boundary diffusion of C along the Σ13 (510)[001] symmetric tilt GB in body-centered cubic Mo by RPBE (remark: the same calculation in r2SCAN missed its lab check) -> energy of the substitutional C above the most stable state of C there 1.58 eV, energy of the interstitial C above the most stable state of C there 0.00 eV
boundary diffusion of C along the Σ5 (001) TGB in face-centered cubic Cu by RPBE (remark: the same calculation in r2SCAN missed its lab check) -> energy of the substitutional C above the most stable state of C there 0.71 eV, energy of the interstitial C above the most stable state of C there 0.00 eV